Simulation summary

According to r2SCAN+SOC, PdAgZnIn (F-43m) has a V/N of 16.6 Å^3/atom.